First-principles data

RPBE ΔSCF on r2SCAN+rVV10 geometries run on clean Ru(0001), surface Ru atom (bonded to 9 Ru, and to N of the adsorbate; level with the adsorbate-free surface's top heavy atom) beside intact adsorbed pyridine, 0.99 nm⁻² coverage (remark: its lab check passed, but had no case like this) finished: core-level Ru 3d5/2 binding energy (from the Fermi level, calibrated to one measured line) = 279.87 eV, core-level Ru 3d5/2 binding-energy shift (relative to the substrate's own line) = -0.13 eV